DFT results

1. GaScY₂N₄ (space group Cm): r2SCAN meta-GGA computed band gap 1.2 eV